First-principles data

crystal  symmetry  method  remark  enthalpy of formation [eV/atom]
PbZn2Te3  No. 156  PET-OMAD-S (machine-learned potential)  doubtful: it includes the strain energy of another functional's geometry  -0.3